Computed values

1. Si-rich antiphase boundary on (0 0 1) with displacement vector 1/3[0 0 1] in C11b MoSi2: r2SCAN + Landauer transport (remark: this method missed its lab check on pure metals' clean boundaries; sensitive to the cell, as the crystal has few channels) area-normalized resistance 3.38 fΩ m², average electron reflection coefficient 28.8 %, Landauer conductance per unit area 0.08515 ×10¹⁵ S/m²
2. 45.6 O atoms per nm² between two hcp Ru(0001) crystals, from bottom to top, no twist between close-packed directions: r2SCAN + Landauer transport (remark: this method missed its lab check on sharp joins of pure metals; an idealized interface; a lower structure may exist) area-normalized resistance 5.60 fΩ m², average electron reflection coefficient 90.5 %, Landauer conductance per unit area 0.1617 ×10¹⁵ S/m²